{"formula": "4H-carborundum", "case": "Si–Si defect pair (Si_{C}–Si_{C}), 4H polytype, charge +1, spin 1/2, on the hexagonal site of C and the hexagonal site of C, about Cs symmetry", "xc": "r2SCAN on HSE06 geometries", "net unpaired spin on all carbon atoms combined [electrons]": 0.30, "net unpaired spin on all silicon atoms combined [electrons]": 0.70}